Sn2SiGeO8 (Pmmm, #47), +1% (001) biaxial strain, out-of-plane dimension fixed by AM05 (remark: doubtful: the gap is so narrow that the bands may be inverted) → mh* (harmonic average over directions) 1.784 m_0
PbMgSb4O12 (P-31m) by vdW-DF-C09 (remark: doubtful) → mh* (harmonic average over directions) 2.371 m_0
La3YO6 (Cm, #8), +2% (001) biaxial strain by PBEsol (remark: doubtful) → mh* (harmonic average over directions) 2.277 m_0
Sc2Si2O7 (C2/m), on the lattice of In2Si2O7 by PBE (remark: doubtful) → mh* (harmonic average over directions) 2.165 m_0
SiO2 (Ima2), -0.8% biaxial strain in the (001) plane by GLLB-SC (remark: doubtful) → mh* (harmonic average over directions) 4.170 m_0
α-CaAlF5 (C2/c, #15), shear strain of +1.5% between the [001] and [010] directions by PBE (remark: doubtful) → mh* (harmonic average over directions) 5.138 m_0
Zn3In2Si3N8 (Pm, #6) by PBEsol → mh* (harmonic average over directions) 0.774 m_0
RbCuTiN2 (P-4m2) by PBEsol → mh* (harmonic average over directions) 1.409 m_0
MgCdGa4O8 (F-43m) by PBEsol (remark: doubtful) → mh* (harmonic average over directions) 3.070 m_0
GeSiN2O (Cm, #8), uniaxially strained by +3% along [010], zero transverse strain by PBE → mh* (harmonic average over directions) 2.232 m_0, strain-induced change in total energy 8.743 meV per atom, uniaxial stress σ (positive in tension) 7.395 GPa
MnBr2 (C2/m, #12), +1.6% (001) biaxial strain, out-of-plane dimension fixed by LDA (remark: doubtful) → mh* (harmonic average over directions) 1.492 m_0
ZnSiO3 (Ibam, #72), uniaxially strained by +1.5% along [100], zero transverse strain by PBEsol → mh* (harmonic average over directions) 1.566 m_0, strain-induced change in total energy 1.318 meV per atom, uniaxial stress σ (positive in tension) 2.020 GPa
ZrSnSi2O8 (Pm, #6) by PBEsol (remark: doubtful) → mh* (harmonic average over directions) 3.446 m_0
Sb4O4SeTe (C2/m, #12) by r²SCAN (remark: doubtful) → mh* (harmonic average over directions) 0.525 m_0
SrCaC2O6 (Pmc2_1, #26) by r²SCAN (remark: doubtful) → mh* (harmonic average over directions) 3.970 m_0
In4Cl3Br (P4/mmm, #123) by optB88-vdW (remark: doubtful) → mh* (harmonic average over directions) 0.276 m_0
Pb2TiSnO6 (Pmm2, #25) by PBE → mh* (harmonic average over directions) 0.614 m_0
MgCl2 (P42/mnm), -1% biaxial strain in the (001) plane by PBE+D3 → mh* (harmonic average over directions) 1.484 m_0, strain-induced change in total energy 0.932 meV per atom, ⟨σ∥⟩ (tension positive) -0.673 GPa
Mg4CdSnO6 (P-3m1, #164) by PBE → mh* (harmonic average over directions) 2.179 m_0
chalcopyrite CuAlS2, under uniaxial strain of +3% in the [100] direction by PBE → mh* (harmonic average over directions) 0.736 m_0, strain-induced change in total energy 3.139 meV per atom, uniaxial stress σ (positive in tension) 1.860 GPa; vs experimental value: unstrained CuAlS2 (I-42d): hole mass 1.1 m_e (single crystal, heavy holes, topmost valence band V1, from exciton translation mass 1.0-1.3, exciton reflectivity analysis)
33R-SiC (R3m), -1.6% uniaxial strain along [0001] by PBEsol → mh* (harmonic average over directions) 0.520 m_0, strain-induced change in total energy 4.486 meV per atom, uniaxial stress σ (positive in tension) -8.755 GPa; vs experimental value: unstrained SiC (α, hexagonal, P63mc): hole mass 1 m_e
Pb3Ti2SnO9 (Cm, #8), shear strain of +1.5% between the [001] and [010] directions by PBE (remark: doubtful) → mh* (harmonic average over directions) 0.600 m_0
GeSn2N4 (P2_1/m, #11), under uniaxial strain of +2% in the [001] direction by PBEsol (remark: doubtful) → mh* (harmonic average over directions) 3.619 m_0
delafossite CuYO2 (R-3m, #166), shear strain of +2.25% between the [0001] and [1-100] directions by PBEsol (remark: doubtful) → mh* (harmonic average over directions) 1.609 m_0
TaSbO5 (P2/m, #10) by LDA → mh* (harmonic average over directions) 1.454 m_0
GeSn5N8 (F-43m, #216) by PBEsol (remark: doubtful) → mh* (harmonic average over directions) 0.750 m_0
HfSi7C8 (P3m1, #156) by PBE (remark: doubtful) → mh* (harmonic average over directions) 0.841 m_0
MgIn2HfO6 (P-3m1), +2.25% uniaxial strain along [11-20], other dimensions held by optB88-vdW (remark: doubtful) → mh* (harmonic average over directions) 1.956 m_0
GeSe, two-dimensional structure by r2SCAN+rVV10 → mh* (harmonic average over directions) 0.106 m_0
Sc7InN8 (C2/m, #12), under uniaxial strain of +0.75% in the [010] direction by PBE → mh* (harmonic average over directions) 0.376 m_0, strain-induced change in total energy 0.563 meV per atom, uniaxial stress σ (positive in tension) 2.181 GPa
wurtzite GaAs (P63mc), -0.75% uniaxial strain along [11-20] by LDA → mh* (harmonic average over directions) 0.081 m_0, strain-induced change in total energy 0.490 meV per atom, uniaxial stress σ (positive in tension) -0.900 GPa; vs experimental value: unstrained GaAs (phase not stated): hole mass 0.082 m_e (4 K)
LiMg6GaO8 (P4/mmm) by MS2 → mh* (harmonic average over directions) 1.413 m_0